DFT results

Formula & Symmetry & System & Functional & Remark & Result \\
\hline
bare monoclinic HfO$_2$(-111) substrate & - & ordered monolayer of the carboxylic acid C13H23F3O2 (R-COOH → RCOO* + H*, R = 12,12,12-trifluorododecyl, H* on a surface anion), 4.58 molecules/nm², 2 per cell & r2SCAN+rVV10 on rev-vdW-DF2 geometries & not checked against measurements & reaction energy per molecule (from the uncoated surface and the gas, negative if favourable) -3.07 eV \\
a-SiO$_2$ (4.1 F/nm²) & - & C atom (bonded to H, N and C; one of 2 alike) of intact adsorbed pyridine, adsorbed at a surface density of 0.69 × 10¹⁴ per cm² & r2SCAN ΔSCF on r2SCAN+rVV10 geometries & not checked against measurements; one small patch, and a learned potential made the glass; the surface is metastable, as it has a lower form & core-level C 1s binding-energy shift (relative to C bonded to H, N and C in gaseous pyridine) 0.88 eV; initial-state part of the C 1s shift (relative to C bonded to H, N and C in gaseous pyridine) 1.73 eV; final-state (screening) part of the C 1s shift (relative to C bonded to H, N and C in gaseous pyridine) -0.85 eV \\
pristine Co(0001) & - & bis(ethylcyclopentadienyl)ruthenium adsorbed on a full inhibitor layer of butanethiol (bound by BuSH → C4H9S* + ½ H2; 6.1 per nm²), less one molecule per cell,, supercell area of 1.47 nm² & r2SCAN+rVV10 & not checked against measurements & molecular adsorption energy (negative if bound) -0.58 eV \\
gas-phase MgH⁺ production via e⁻ + MgH(NH$_2$) → MgH⁺ + NH$_2$ + 2e⁻ & - & - & CCSD(T)//ωB97X-D3(BJ) & not checked against measurements & thermochemical threshold energy at 0 K 10.58 eV \\
an isolated pair of neutral O and Ni atoms & - & lowest electronic state found, spin-unrestricted & scalar-relativistic r2SCAN & - & net number of unpaired spins (0.4 Å apart) 2; net number of unpaired spins (0.45 Å apart) 2; net number of unpaired spins (0.5 Å apart) 2; net number of unpaired spins (0.6 Å apart) 2; net number of unpaired spins (0.7 Å apart) 2; net number of unpaired spins (0.8 Å apart) 2 \\
CH$_2$C(N)NH$_2$* → CH$_2$C(N)NH* + H* on Ni/Si-terminated NiSi(111) & - & - & optB88-vdW//rev-vdW-DF2 & the same calculation in rev-vdW-DF2 missed its lab check; the surface itself rearranges & activation barrier from the adsorbed reactant 1.17 eV \\
single W adatom on one-layer WSe$_2$ & - & without surface reaction & r2SCAN+rVV10 & this method missed its lab check; rests on an intact structure that is metastable against reacting with the surface & binding energy against the free atom (positive if bound) 1.18 eV \\
H/Si(110) & - & reaction GeH3SiH3(g) + H* → SiH3* + GeH4(g) (exchange with a surface group; the molecule's Si atom gives one of its own H atoms to the leaving group, and takes the surface's) at a surface Si atom, simulation cell of area 1.25 nm² & r2SCAN+rVV10 & its k-points omit Γ, so the gap may be too wide & highest occupied level of the slab (before the step, relative to vacuum) -5.30 eV; lowest unoccupied level of the slab (before the step, relative to vacuum) -3.23 eV; highest occupied level of the slab (after the step, with any gaseous product gone, relative to vacuum) -5.32 eV \\
trigonal LiNbO$_3$ & - & Mo$_{\mathrm{Li}}$ & DD-RSH-CAM & less sure for a partly filled d or f shell; an unsure finite-size correction; a charge may not be stable & transition level above valence band (+5/+4) 3.18 eV; transition level below conduction band (+5/+4) 3.11 eV \\
bare Ru(0001) & - & band of the rock of CH3 bonded to N (mixed with the antisymmetric N-C stretch of CH3 bonded to N; the 3rd highest in wavenumber of 4 such; 2 modes per cell) at the reacting site after the step Hf(NMe2)4 → Hf(NMe2)3* + NMe2*, 1.0 nm² cell & GGA-PBEsol & such values missed their lab check in r2SCAN+rVV10; the product may have lower forms & harmonic wavenumber (intensity-weighted mean) 1006 cm-1 \\
anatase (O$_2$Ti) & - & Cu$_{\mathrm{Ti}}$, charge 0, spin 3/2, about C2v symmetry, nucleus: Ti with 6 O at 1.81 to 2.10 Å, 3.15 Å from the atom with the most spin, mean of 2 alike & HSE06 hybrid DFT & hardly checked against measurements for such a metal; a lower, rearranged state exists & principal ⁴⁷Ti hyperfine value (smallest in size) 1.20 MHz; principal ⁴⁷Ti hyperfine value (middle in size) 1.52 MHz; principal ⁴⁷Ti hyperfine value (largest in size) 1.73 MHz; core-polarization part of the isotropic ⁴⁷Ti hyperfine coupling -0.37 MHz \\
β-Si3N4 & P63/m & Mn on Si's site, charge -1, spin 2, about Cs symmetry, nucleus: N with 2 Si at 1.69 Å and 1 Mn at 1.89 Å, 1.89 Å from the atom with the most spin & r2SCAN on HSE06 geometries & in a test radical the isotropic part was over 25% off the all-electron value & isotropic ¹⁴N hyperfine coupling a 0.51 MHz; axial ¹⁴N hyperfine coupling b (A∥ = a + 2b) 1.02 MHz \\
indium gallium zinc oxide (InGaZnO$_4$) & No. 10 & nearest-neighbor N$_{\mathrm{O}}$–Sn$_{\mathrm{Ga}}$ pair, Ga and Zn ordered in rows, charge 0, on the O site with 2 Ga at 1.88 to 2.15 Å and 2 Zn at 1.97 Å, atom: Sn with 4 O at 1.99 to 2.05 Å and 1 N at 2.06 Å, part of the defect & r2SCAN ΔSCF & such values missed their lab check, which had only other elements & core-level Sn 3d binding-energy shift (relative to Sn on Ga's site at charge +1) -1.01 eV; initial-state part of the Sn 3d shift (relative to Sn on Ga's site at charge +1) -0.92 eV; final-state (screening) part of the Sn 3d shift (relative to Sn on Ga's site at charge +1) -0.09 eV \\
gaseous [AlH2F]2 & - & - & PBE0-D3(BJ) & - & dipole moment 0.01 D; HOMO energy -8.61 eV; theoretical HOMO-LUMO gap 7.74 eV; zero-point energy 90.9 kJ/mol; standard entropy at 298 K 308 J/(mol K); harmonic wavenumber of the strongest infrared band 722 cm-1 \\
O interstitial near the amorphous Al$_2$O$_3$/amorphous InGaZnO$_4$ interface & - & 5.3 Å into the amorphous InGaZnO4 from interface 2, bonded to 1 Ga + 1 O + 1 Zn at charge +2, bonded to 1 Ga + 2 In at charge -2, Fermi level at the VBM of amorphous InGaZnO4, against O2 molecules & HISS & one site in one model; the defect moves or rebonds away from this site; its depth differs with its charge; not checked against measurements & formation energy (charge +2) -2.32 eV \\
reaction Co(CH2CHCH2)(CO)3(g) + 6 SiH2Cl2(g) → CoSi2(s) + 4 SiHCl3(g) + CH3CHCH2(g) + 3 CO(g) + 7/2 H2(g) & - & - & rev-vdW-DF2 & this method missed its lab check, putting depositions too far uphill & electronic reaction energy 0.11 eV; reaction free energy with each gas at 1 bar (200 °C) -2.60 eV; reaction free energy with each gas at 1 bar (300 °C) -3.11 eV; reaction free energy with each gas at 1 bar (400 °C) -3.63 eV \\
beta-Ga$_2$O$_3$ & No. 12 & La$_{\mathrm{Ga}}$, oct. Ga site, uncharged, defect conc. 1E20/cm³ & r2SCAN + T-matrix and Boltzmann transport & this method missed its lab check & mean phonon-defect scattering rate (1.5 THz) 98 ns⁻¹; mean phonon-defect scattering rate (2 THz) 34 ns⁻¹; mean phonon-defect scattering rate (3 THz) 110 ns⁻¹; mean phonon-defect scattering rate (4 THz) 85 ns⁻¹; mean phonon-defect scattering rate (6 THz) 86 ns⁻¹ \\
substitutional fluorine impurity (F_O) in amorphous In-Ga-Zn-O of composition In:Ga:Zn = 3:2:1 & - & Fermi level at E$_c$, reference states 1/2 F$_2$ and 1/2 O$_2$, first shell of the O site before defect formation: Ga 1.88 Å, Zn 1.98 Å, In 2.36 Å, In 2.58 Å & HISS & a learned potential made the glass; not checked against measurements; one site in one model & formation energy (charge +1) -0.53 eV \\
Hf$_{0.5}$Zr$_{0.5}$O$_2$, tetragonal, S.G. P42/nmc, cation sites 12.5% La and 12.5% Ta & - & cell and ions relaxed to zero stress, single Hf$_{12}$Zr$_{12}$La$_4$Ta$_4$O$_{64}$ SQS cell & DFT-LDA & not checked against measurements; the tetragonal cell is distorted, and is tetragonal only on average; the atoms moved further after the cell was relaxed, which leaves some stress & shortest edge of the pseudocubic cell 5.100 Å; middle edge of the pseudocubic cell 5.110 Å; longest edge of the pseudocubic cell 5.145 Å \\
acetylacetone (enol) adsorbed on Si0.5Ge0.5(100), with OH on each dimer's Si and H on its Ge, on alternate sides of the row & - & associative (non-dissociative) adsorption at 0.82 nm⁻² & r2SCAN+rVV10 & one random arrangement of the alloy; at best metastable, as a reacted form is lower in r2SCAN+rVV10 & shortest hydrogen bond (O-H···O, from the surface's H to the acceptor) 1.71 Å; largest change in C-O bond length on adsorption 0.013 Å; largest change in C-C bond length on adsorption -0.011 Å \\
α-Al$_2$O$_3$ & - & Fe$_{\mathrm{i}}$, charge +3, spin 1/2, about Ci symmetry, nucleus: Al with 6 O at 1.80 to 2.10 Å, 2.85 Å from the atom with the most spin, mean of 2 alike, the lower in isotropic coupling's size of 2 such & HSE06 hybrid DFT & - & quadrupole coupling eQVzz/h of ²⁷Al -2.99 MHz; field-gradient asymmetry η 0.53; net spin on the atom (in its Voronoi cell) 0.001 electrons \\
a-In–Ga–Zn–O with cation ratio In:Ga:Zn = 2:2:1 & - & In atom (bonded to 5 O at 2.03 to 2.29 Å), quenched structure 5, no defects & HSE06 on r2SCAN geometries & such values missed their lab check, which had only other elements; a learned potential made the glass & quadrupole coupling C_Q of ¹¹⁵In -284 MHz \\
bare Mo(110) surface & - & surface Mo atom (bonded to 10 Mo, and to F of the adsorbate; level with the adsorbate-free surface's top heavy atom; one of 7 alike) beside the adsorbed product of the step WF4* → WF3* + F* (earlier: WF6 dissociates at its bond to F, then the fragment gives F to the face), adsorbed at a surface density of 0.89 × 10¹⁴ per cm² & RPBE ΔSCF on r2SCAN+rVV10 geometries & its lab check passed, but had no case like this; the product may have lower forms & core-level Mo 3d5/2 binding energy (from the Fermi level, calibrated to one measured line) 227.79 eV; core-level Mo 3d5/2 binding-energy shift (relative to the substrate's own line) -0.10 eV \\
indium zinc oxide (amorphous, 1 In per 1 Zn) & - & In atom (bonded to 6 O at 2.08 to 2.27 Å), quenched structure 2, no defects & HSE06 on r2SCAN geometries & such values missed their lab check, which had only other elements; a learned potential made the glass & quadrupole coupling C_Q of ¹¹⁵In 134 MHz \\
hydrogenated amorphous silicon carbide (SiC:H) with 42% H (modelled as Si40C44H60) & - & one CO2 molecule, at one cell's lowest site, centred 2.15 Å from the nearest atom of the undisturbed glass, closest contact O to H 2.11 Å & rev-vdW-DF2 on r2SCAN+rVV10 geometries & not checked against measurements; the glass is a bond-switching model; for the intact gas, which may also react with the glass & solution energy (from the free gas, negative if bound) 0.27 eV \\
Ge_2O≡Ge dangling bond near the Ge(001)/GeO$_2$ interface & - & 0.9 Å into the Ge from interface 1, total charge 0, reaction: Ge• + H2O → Ge-OH + H & r2SCAN meta-GGA & one path at one site in one model; the released atom ends up bonded, not free; an end point may not be fully relaxed; more than one step, with one saddle converged; the path dips below its start; not checked against measurements & forward barrier 1.58 eV \\
reaction Ti(CH3CH(CH3)O)3* → Ti(CH3CH(CH3)O)2* + CH3CH(CH3)O* on N/Ti-terminated TiN(100) & - & - & RPBE//rev-vdW-DF2 & - & activation barrier from the adsorbed reactant 1.92 eV \\
pristine Cu(111) & - & reaction C8H17S* → C8H17* + S* at a full inhibitor layer of 1-octanethiol (bound by OctSH → C8H17S* + ½ H2; 6.1 per nm²), supercell area of 1.48 nm² & r2SCAN+rVV10 & - & S-C distance at the transition state (a bond that the reaction breaks) 2.64 Å; lower bound on the transition state's imaginary frequency 147 cm-1; zero-point correction to the activation barrier -0.06 eV \\
pristine W(110) & - & Mo(CO)6 adsorbed on a full inhibitor layer of benzenethiol (bound by PhSH → C6H5* + S* + ½ H2; 2.0 per nm²), less one molecule per cell,, 1.48 nm² supercell, gas pressure 10 Pa & transition-state theory on r2SCAN+rVV10 & not checked against measurements; with estimated vibrations & log10 of the equilibrium fractional coverage by the intact molecule, ignoring reactions (250 °C) -8.9 \\
gas-phase reaction InH2(NCO) → InH + HNCO & - & - & ωB97M-V//PBE0-D3(BJ) in PySCF & not checked against measurements & activation enthalpy at 298 K (one step) 206.5 kJ/mol \\
gaseous trimethoxy(phenyl)silane (SiPh(OMe)3) & - & C atom (bonded to H and 2 C; C-C 1.39 to 1.40 Å; one of 2 alike), free gas-phase molecule & r2SCAN+rVV10 & - & bond length C-H 1.08 Å \\
intermetallic Lu$_4$PdGa$_{12}$ & No. 229 & at the r2SCAN equilibrium geometry & r2SCAN meta-GGA & - & product ρλ of resistivity and mean free path (constant mean free path) 28.7 ×10⁻¹⁶ Ω m² \\